{"compound": "gas-phase channel e⁻ + TiCl4·C5H5N → TiCl4⁺ + C5H5N + 2 e⁻", "system": "py: pyridine", "method": "PBE0-D3(BJ)//ωB97X-D3(BJ)", "remark": "not checked against measurements", "0 K thermochemical threshold energy [eV]": 11.82}
{"compound": "the gas-phase dissociative ionization e⁻ + ZnHPh → ZnPh⁺ + H + 2 e⁻", "method": "CCSD(T)//ωB97X-D3(BJ)", "remark": "not checked against measurements", "0 K thermochemical threshold energy [eV]": 10.51}
{"compound": "gas-phase dissociative electron attachment e⁻ + SeCl(NHtBu) → Se(NHtBu)⁻ + Cl", "method": "CCSD(T)//ωB97X-D3(BJ)", "remark": "not checked against measurements", "0 K thermochemical threshold energy [eV]": 1.07}
{"compound": "gas-phase DI process e⁻ + Mn(CF3)(CO)5 → 2e⁻ + Mn(CO)5⁺ + CF3", "method": "r²SCAN-D4//ωB97X-D3(BJ)", "remark": "not checked against measurements", "0 K thermochemical threshold energy [eV]": 10.13}
{"compound": "the gas-phase ion-pair formation e⁻ + SeCl(OtBu) → SeCl⁻ + OtBu⁺ (rearranged) + e⁻", "method": "PBE0-D3(BJ)//ωB97X-D3(BJ)", "remark": "not checked against measurements", "0 K thermochemical threshold energy [eV]": 5.87}
{"compound": "gas-phase electron-impact dissociative ionization e + BH2(NiPr2) → BH(NiPr2)⁺ + H + 2e", "method": "CCSD(T)//ωB97X-D3(BJ)", "remark": "not checked against measurements", "0 K thermochemical threshold energy [eV]": 10.34}
{"compound": "gas-phase ion-pair formation e⁻ + Sn(iPr)(NMe2) → Sn(iPr)⁻ + NMe2⁺ (rearranged) + e⁻", "method": "PBE0-D3(BJ)//ωB97X-D3(BJ)", "remark": "not checked against measurements", "0 K thermochemical threshold energy [eV]": 7.43}
{"compound": "gas-phase ion-pair formation e⁻ + Se(NH2)(NHtBu) → Se(NH2)⁻ + NHtBu⁺ (rearranged) + e⁻", "method": "PBE0-D3(BJ)//ωB97X-D3(BJ)", "remark": "not checked against measurements", "0 K thermochemical threshold energy [eV]": 5.79}
{"compound": "gas-phase dissociative ionization e⁻ + ScEt2(OH) → ScEt2⁺ (rearranged) + OH + 2 e⁻", "method": "r²SCAN-D4//ωB97X-D3(BJ)", "remark": "not checked against measurements", "0 K thermochemical threshold energy [eV]": 10.76}
{"compound": "gas-phase ion-pair formation e⁻ + PtMe3(NH2) → PtMe3⁺ + NH2⁻ + e⁻", "method": "r²SCAN-D4//ωB97X-D3(BJ)", "remark": "not checked against measurements", "0 K thermochemical threshold energy [eV]": 8.43}
{"compound": "gas-phase dissociative ionization e⁻ + Mo(NtBu)Me → MoMe + NtBu⁺ (rearranged) + 2 e⁻", "method": "CCSD(T)//ωB97X-D3(BJ)", "remark": "not checked against measurements; some of this molecule's thresholds have a large triples correction", "0 K thermochemical threshold energy [eV]": 10.62}
{"compound": "the gas-phase dissociative ionization e⁻ + Hf(NHMe)(NMe2)3 → Hf(NMe2)3 + NHMe⁺ (rearranged) + 2 e⁻", "method": "r²SCAN-D4//ωB97X-D3(BJ)", "remark": "not checked against measurements", "0 K thermochemical threshold energy [eV]": 10.25}
{"compound": "gas-phase dissociative ionization e⁻ + Cu(acac)(PMe3) → Cu(acac) + PMe3⁺ + 2 e⁻", "system": "acac: acetylacetonato", "method": "PBE0-D3(BJ)//ωB97X-D3(BJ)", "remark": "not checked against measurements", "0 K thermochemical threshold energy [eV]": 9.45}
{"compound": "the gas-phase dissociative ionization e⁻ + SbCl2(NHtBu) → SbCl2 + NHtBu⁺ (rearranged) + 2 e⁻", "method": "B2GP-PLYP-D3(BJ)//ωB97X-D3(BJ)", "remark": "not checked against measurements", "0 K thermochemical threshold energy [eV]": 7.66}
{"compound": "gas-phase dissociative ionization e⁻ + S(NEtMe)2 → S(NEtMe)⁺ + NEtMe + 2 e⁻", "method": "ωB97M-V//ωB97X-D3(BJ)", "remark": "not checked against measurements", "0 K thermochemical threshold energy [eV]": 9.58}
{"compound": "gas-phase dissociative electron attachment e⁻ + SnMe3(NiPr2) → SnMe3 + NiPr2⁻", "method": "r²SCAN-D4//ωB97X-D3(BJ)", "remark": "not checked against measurements", "0 K thermochemical threshold energy [eV]": 1.69}